Calculated properties

formula	case	theory	result
second TS in the aqueous Mo-O bond-breaking reaction between H3PO4 and the MoO2(OH)-OMoO2OH cluster model of MoO3	4 further explicit waters, etchant at 1 mol/L, a path on which the metal first binds the new group; at this point: H transfer	B3LYP-D4/C-PCM	Mo-O distance (bond to the leaving group) 2.262 Å; magnitude of the imaginary frequency 631 cm-1
the product complex of the gas-phase ligand exchange MoO2(acac)2 + BCl3 → MoO2(acac)Cl + BCl2OC(CH3)(CHC(CH3)(O))	singlet; acac: acetylacetonate	ωB97X-D3(BJ)	Mo-O distance (bond that the reaction breaks) 4.31 Å; Mo-O Mayer bond order (bond that the reaction breaks) 0.00; B-Cl distance (bond that the reaction breaks) 5.91 Å; B-Cl Mayer bond order (bond that the reaction breaks) 0.00; Mo-Cl distance (bond that the reaction forms) 2.31 Å; Mo-Cl Mayer bond order (bond that the reaction forms) 0.97
the gas-phase protolysis Mo((CH3)3CN)2(N(CH3)2)2 + HCOOH → Mo((CH3)3CN)2(N(CH3)2)(HCOO) + HN(CH3)2	-	ωB97X-D3(BJ)	Mo-O distance (new bond in the first product) 2.04 Å; Mo-O Mayer bond order (new bond in the first product) 0.77; Hirshfeld charge on the Mo in the first product 0.79 e; H-N distance (new bond in the second product) 1.01 Å; H-N Mayer bond order (new bond in the second product) 0.98
the reactant complex of the gas-phase ligand exchange MoO2(acac)2 + Al(CH3)3 → MoO2(acac)(CH3) + Al(acac)(CH3)2	singlet; acac: acetylacetonate	ωB97X-V	Mo-O distance (bond that the reaction breaks) 1.96 Å; Mo-O Mayer bond order (bond that the reaction breaks) 1.09; Al-C distance (bond that the reaction breaks) 1.99 Å; Al-C Mayer bond order (bond that the reaction breaks) 1.01; Mo-C distance (bond that the reaction forms) 4.10 Å; Mo-C Mayer bond order (bond that the reaction forms) 0.00
the gas-phase protolysis Mo(CH3O)Cl4 + CH3OH → Mo(CH3O)2Cl3 + HCl	-	ωB97X-D3(BJ)	Mo-O distance (new bond in the first product) 1.80 Å; Mo-O Mayer bond order (new bond in the first product) 1.11; Hirshfeld charge on the Mo in the first product 0.78 e; H-Cl distance (new bond in the second product) 1.28 Å; H-Cl Mayer bond order (new bond in the second product) 0.99
transition state of OH⁻-mediated Mo-O bond scission in MoO2(OH)-OMoO2OH (a MoO3 cluster model) in aqueous solution	2 further explicit waters, etchant at 1 mol/L, hydrolysis; at this point: Mo-O breaks	B3LYP-D4/C-PCM	Mo-O distance (bond to the leaving group) 2.877 Å; magnitude of the imaginary frequency 51 cm-1
the second intermediate in the aqueous cleavage of the Mo-O bond of MoO2(OH)-OMoO2OH (a cluster model of MoO3) by H2SO4	3 further explicit waters, etchant at 1 mol/L, its parts already together, a path on which the metal first binds the new group; at this point: with the bond whole and a new group other than water on the metal	B3LYP-D4/C-PCM	Mo-O distance (bond to the leaving group) 2.288 Å